Calculations on the reaction BH3* → BH2* + H* on Rh(111) precovered with 4.0 Cl per nm² (1.01 nm² cell) with rev-vdW-DF2 (remark: this method missed its lab check on clean surfaces' barriers) yield a forward activation barrier from the adsorbed reactant of 0.14 eV, a reverse activation barrier from the separately adsorbed products of 0.15 eV and a TS energy shift, covered minus clean surface, gas-referenced of 0.34 eV.
Calculations on the reaction O-H* + HfCp(NMe2)3 → O-Hf(C5H5)(NMe2)2* + HNMe2 (HfCp(NMe2)3 = (cyclopentadienyl)tris(dimethylamido)hafnium) at a full inhibitor layer of 3-hexyne (bound by hexyne + H* → C6H11*; 2.5 per nm²), less one molecule per cell, on amorphous HfO2 with 6.7 OH per nm² (1.19 nm² cell, gas at 10 Pa) with transition-state theory on HSE06-D3(BJ)//r2SCAN+rVV10 (remark: not checked against measurements; one patch of a glass that a learned potential made; with estimated vibrations) yield an Arrhenius activation energy referenced to the adsorbed state at 250 °C of 0.71 eV, a log10 of the rate constant from the adsorbed state in s⁻¹ at 250 °C of 4.6 and a log10 of the reaction probability at 250 °C of -3.7.
With RPBE//rev-vdW-DF2, we obtain for the conversion of adsorbed CH3NC and adsorbed oxygen into adsorbed CH2NC and adsorbed OH on Ni(111) an energy barrier measured from the isolated adsorbed reactants of 1.36 eV.
With r2SCAN+rVV10//rev-vdW-DF2, we obtain for the reaction Mo(CH2CHCH2)Cp(CO)2* + H* → Mo(CH2CHCH2)(CO)2* + CpH* on Mo(321) (remark: the same calculation in rev-vdW-DF2 missed its lab check; the barrier may be far too high, as the path may not begin at the reactant's lowest pose; only an estimate, as no saddle converged) an energy barrier measured from the isolated adsorbed reactants of 3.10 eV.
Calculations on Si on Zr's site in monoclinic ZrO2 (P21/c) (net spin 0 μB at charge 0 and 1 μB at charge -1, in a metastable form at charge 0) with DFT-HSE06 (remark: the host also self-traps holes; such values missed their lab check) yield a full width at half maximum of the emission band at 0 K for hole capture at charge -1 of 0.42 eV.
With RPBE//r2SCAN+rVV10, we obtain for the reaction H* + H* → H2(g) (recombinative desorption) at the two atoms of one dimer (Ga-H and P-H) on otherwise clean GaP(001)-2×4 with mixed dimers (2.36 nm² cell) (remark: r2SCAN+rVV10 missed its lab check on barriers; a higher saddle may lie on the way; the surface rearranged as it relaxed) a forward activation energy of 1.35 eV and a backward barrier from the adsorbed products of 1.03 eV.
Calculations on perovskite SrTiO3 with 1 Al for Ti and 1 interstitial H in 8 formula units (lowest arrangement found, stress-free, space group P1, pseudocubic axes a ≤ b ≤ c, single domain at 0 K and fixed strain) with r2SCAN+rVV10 with PBEsol's Born charges and ε∞ (remark: this method missed its lab check; the cell is polar, so this may be a frozen ferroelectric's response; omits the quantum motion that keeps real SrTiO3 non-polar) yield an εr along c between E = −1 and +1 MV/cm of 154, an induced polarization at 1 MV/cm in the stiffer direction along the c axis of 13.21 μC/cm², an energy-storage density W at E = 1 MV/cm (E ∥ c, stiffer polarity) of 4.66 J/cm³, a P(1 MV/cm) − P(0) along c in the softer sense of 13.93 μC/cm² and a c-axis energy storage density (ESD) at 1 MV/cm for the softer polarity of 4.81 J/cm³.
With harmonic transition-state theory on r2SCAN+rVV10//rev-vdW-DF2, we obtain for the reaction Mo(cyclo[CCHCHCHCHCH])* → Mo* + cyclo[CCHCHCHCHCH]* on Si-terminated hexagonal MoSi2(10-11) (remark: the same calculation in rev-vdW-DF2 missed its lab check on barriers; the saddle has no imaginary mode on a rigid slab) a log10 of the forward rate constant in s⁻¹ at 200 °C of -7.0, a log10 of the forward rate constant in s⁻¹ at 300 °C of -3.3, a log10 of the forward rate constant in s⁻¹ at 400 °C of -0.7 and a log10(k_rev/s⁻¹) at 300 °C, per site at unit coverages of 9.8.
With DFT-HSE06, we obtain for the O-site Cl dopant in amorphous InGaZnO (In/Ga/Zn = 2/2/1) (original O coordination: 1 Ga at 1.93 Å, 2 In at 2.09 and 2.15 Å, 1 Zn at 2.15 Å, electron chemical potential at the CBM, referred to half a molecule each of Cl2 and O2) (remark: a learned potential made the glass; not checked against measurements; one site in one model; includes a lasting rearrangement of the glass) a ΔEf (charge -1) of 3.43 eV.
With scalar-relativistic r2SCAN, we obtain for a single gas-phase pair of neutral As and Lu atoms (lowest electronic state found, interaction energy divided by the bare nuclear Coulomb repulsion) (remark: not checked against measurements) a screening function Φ(R = 0.35 Å) of 0.0846, a screening function Φ(R = 0.4 Å) of 0.0653, a screening function Φ(R = 0.45 Å) of 0.0514, a screening function Φ(R = 0.5 Å) of 0.0411, a screening function Φ(R = 0.6 Å) of 0.0264 and a screening function Φ(R = 0.7 Å) of 0.0169.
With DFT-r2SCAN, we obtain for an O atom (bonded to 1 In and 2 Ga; 3.10 Å from the defect) at an O vacancy (charge 0; the missing O was bonded to 3 Ga; nearest metals Ga at 1.6 Å, Ga at 1.7 Å, Ga at 2.4 Å, Ga at 2.8 Å and Ga at 3.2 Å) in a-InGaZnO (In:Ga:Zn = 1:4:1) (remark: not checked against measurements; a learned potential made the glass; with the core hole its sign may differ) an initial-state O 1s core-level binding energy shift relative to the O average in the defect-free film of 0.14 eV and an initial-state O 1s core-level binding energy shift relative to the same atom in the defect-free structure of -0.16 eV.
Calculations on polar orthorhombic (Pca21) Hf0.5Zr0.5O2 with Y on 6.25% of the cation sites and compensating vacancies on 1.56% of the O sites (clamped to the polar phase's (111) plane at -3% biaxial strain, in its own lowest orientation, one quasi-random Hf15Zr15Y2O63 cell) with DFT-PBEsol (remark: not checked against measurements) yield a calculated E_gap (counting any defect levels) of 3.4 eV.